Simulation summary

HSE predicts that InGaS2 in I4/mcm has a volume of 23.6 Å³/atom.

r²SCAN predicts that BaAg$_2$Sn$_2$ in I4/mmm, No. 139 has a calculated band gap of 0.00 eV.